## Zr2S (P63/mmc), neutral Kr interstitial, 24-atom cell, S-rich
hybrid DFT (HSE06) results
remark: doubtful: it includes the strain energy of another functional's geometry
formation enthalpy: 7.86 eV